Measurements on GeTe (rhombohedral, R3m) find a highest zone-centre phonon of 122 cm⁻¹ (A1 mode, Raman). Within PET-MAD, harmonic (on a structure that the potential relaxed and DFT didn't), beta-germanium telluride is found to have a lowest Γ-point optical phonon frequency from a machine-learned potential (negative if imaginary) of -101 cm^-1, a highest Γ-point phonon frequency without LO-TO splitting (machine-learning potential) of -101 cm^-1, a lowest phonon frequency at cell-doubling wavevectors from a machine-learning potential (negative if imaginary) of -65 cm^-1, a most negative phonon frequency (MLIP, 0 if no imaginary modes) of -101 cm^-1 and an upper limit of the phonon spectrum predicted by an ML potential of 175 cm^-1.
TlSnS$_2$ (No. 166) was studied in PET-MAD, harmonic (on a structure that the potential relaxed and DFT didn't), where its lowest Γ-point optical phonon frequency from a machine-learned potential (negative if imaginary) equals 47 cm^-1, its highest Γ-point phonon frequency without LO-TO splitting (machine-learning potential) equals 204 cm^-1, its lowest phonon frequency at cell-doubling wavevectors from a machine-learning potential (negative if imaginary) equals -182 cm^-1, its most negative phonon frequency (MLIP, 0 if no imaginary modes) equals -208 cm^-1 and its upper limit of the phonon spectrum predicted by an ML potential equals 255 cm^-1.
Within a learned potential, harmonic, on a structure that the potential relaxed and DFT didn't, La3AgSnS7 (P63) is found to have a lowest Γ-point optical phonon frequency from a machine-learned potential (negative if imaginary) of 32 cm^-1, a highest Γ-point phonon frequency without LO-TO splitting (machine-learning potential) of 409 cm^-1, a lowest phonon frequency at cell-doubling wavevectors from a machine-learning potential (negative if imaginary) of 29 cm^-1, a most negative phonon frequency (MLIP, 0 if no imaginary modes) of 0 cm^-1, an upper limit of the phonon spectrum predicted by an ML potential of 416 cm^-1 and a first moment of the normalised phonon DOS from a machine-learned potential of 188 cm^-1.
KCuAlF$_6$ (No. 99) was studied in a learned potential, harmonic, on a structure that the potential relaxed and DFT didn't, where its lowest Γ-point optical phonon frequency from a machine-learned potential (negative if imaginary) equals 71 cm^-1, its highest Γ-point phonon frequency without LO-TO splitting (machine-learning potential) equals 764 cm^-1, its lowest phonon frequency at cell-doubling wavevectors from a machine-learning potential (negative if imaginary) equals 26 cm^-1, its most negative phonon frequency (MLIP, 0 if no imaginary modes) equals 0 cm^-1, its upper limit of the phonon spectrum predicted by an ML potential equals 815 cm^-1 and its first moment of the normalised phonon DOS from a machine-learned potential equals 301 cm^-1.
Within a learned potential, harmonic, on a structure that the potential relaxed and DFT didn't, Ba$_3$Co$_2$O$_5$I$_2$ (No. 139) is found to have a lowest Γ-point optical phonon frequency from a machine-learned potential (negative if imaginary) of 12 cm^-1, a highest Γ-point phonon frequency without LO-TO splitting (machine-learning potential) of 570 cm^-1, a lowest phonon frequency at cell-doubling wavevectors from a machine-learning potential (negative if imaginary) of -483 cm^-1, a most negative phonon frequency (MLIP, 0 if no imaginary modes) of -483 cm^-1 and an upper limit of the phonon spectrum predicted by an ML potential of 596 cm^-1.
CsHg$_4$Cl$_5$ (No. 12) was studied in PET-MAD, harmonic (on a structure that the potential relaxed and DFT didn't), where its lowest Γ-point optical phonon frequency from a machine-learned potential (negative if imaginary) equals 12 cm^-1, its highest Γ-point phonon frequency without LO-TO splitting (machine-learning potential) equals 274 cm^-1, its lowest phonon frequency at cell-doubling wavevectors from a machine-learning potential (negative if imaginary) equals 6 cm^-1, its most negative phonon frequency (MLIP, 0 if no imaginary modes) equals 0 cm^-1, its upper limit of the phonon spectrum predicted by an ML potential equals 297 cm^-1 and its first moment of the normalised phonon DOS from a machine-learned potential equals 102 cm^-1.
Within a learned potential, harmonic, on a structure that the potential relaxed and DFT didn't, RbK2Cd3Sb3 (P-62m) (element: K) is found to have a lowest Γ-point optical phonon frequency from a machine-learned potential (negative if imaginary) of 32 cm^-1, a highest Γ-point phonon frequency without LO-TO splitting (machine-learning potential) of 187 cm^-1, a lowest phonon frequency at cell-doubling wavevectors from a machine-learning potential (negative if imaginary) of 22 cm^-1, a most negative phonon frequency (MLIP, 0 if no imaginary modes) of 0 cm^-1, an upper limit of the phonon spectrum predicted by an ML potential of 196 cm^-1 and a first moment of the normalised phonon DOS from a machine-learned potential of 94 cm^-1.
Cs$_2$HgCl$_4$ (cesium tetrachloromercurate) (No. 40) was studied in PET-MAD, harmonic, on a structure that the potential relaxed and DFT didn't, where its lowest Γ-point optical phonon frequency from a machine-learned potential (negative if imaginary) equals 20 cm^-1, its highest Γ-point phonon frequency without LO-TO splitting (machine-learning potential) equals 241 cm^-1, its lowest phonon frequency at cell-doubling wavevectors from a machine-learning potential (negative if imaginary) equals 5 cm^-1, its most negative phonon frequency (MLIP, 0 if no imaginary modes) equals 0 cm^-1, its upper limit of the phonon spectrum predicted by an ML potential equals 244 cm^-1 and its first moment of the normalised phonon DOS from a machine-learned potential equals 96 cm^-1.
Within a learned potential, harmonic, on a structure that the potential relaxed and DFT didn't, Yb$_2$VO$_4$ (No. 138) is found to have a lowest Γ-point optical phonon frequency from a machine-learned potential (negative if imaginary) of 44 cm^-1, a highest Γ-point phonon frequency without LO-TO splitting (machine-learning potential) of 715 cm^-1, a lowest phonon frequency at cell-doubling wavevectors from a machine-learning potential (negative if imaginary) of 29 cm^-1, a most negative phonon frequency (MLIP, 0 if no imaginary modes) of 0 cm^-1, an upper limit of the phonon spectrum predicted by an ML potential of 716 cm^-1 and a first moment of the normalised phonon DOS from a machine-learned potential of 300 cm^-1.
Within PET-MAD, harmonic, on a structure that the potential relaxed and DFT didn't, K$_2$Cu$_2$ThS$_4$ (No. 12) (element: K) is found to have a lowest Γ-point optical phonon frequency from a machine-learned potential (negative if imaginary) of 69 cm^-1, a highest Γ-point phonon frequency without LO-TO splitting (machine-learning potential) of 314 cm^-1, a lowest phonon frequency at cell-doubling wavevectors from a machine-learning potential (negative if imaginary) of 19 cm^-1, a most negative phonon frequency (MLIP, 0 if no imaginary modes) of 0 cm^-1, an upper limit of the phonon spectrum predicted by an ML potential of 318 cm^-1 and a first moment of the normalised phonon DOS from a machine-learned potential of 156 cm^-1.
Within a learned potential, harmonic, on a structure that the potential relaxed and DFT didn't, CsTaCl$_6$ (cesium hexachlorotantalate) (No. 186) is found to have a lowest Γ-point optical phonon frequency from a machine-learned potential (negative if imaginary) of 20 cm^-1, a highest Γ-point phonon frequency without LO-TO splitting (machine-learning potential) of 381 cm^-1, a lowest phonon frequency at cell-doubling wavevectors from a machine-learning potential (negative if imaginary) of 13 cm^-1, a most negative phonon frequency (MLIP, 0 if no imaginary modes) of 0 cm^-1, an upper limit of the phonon spectrum predicted by an ML potential of 381 cm^-1 and a first moment of the normalised phonon DOS from a machine-learned potential of 158 cm^-1.
Within a learned potential, harmonic, on a structure that the potential relaxed and DFT didn't, Cs$_2$Rh$_3$Nb$_3$Te$_{12}$ (No. 1) (element: Cs) is found to have a lowest Γ-point optical phonon frequency from a machine-learned potential (negative if imaginary) of 27 cm^-1, a highest Γ-point phonon frequency without LO-TO splitting (machine-learning potential) of 268 cm^-1, a lowest phonon frequency at cell-doubling wavevectors from a machine-learning potential (negative if imaginary) of 10 cm^-1, a most negative phonon frequency (MLIP, 0 if no imaginary modes) of 0 cm^-1, an upper limit of the phonon spectrum predicted by an ML potential of 268 cm^-1 and a first moment of the normalised phonon DOS from a machine-learned potential of 134 cm^-1.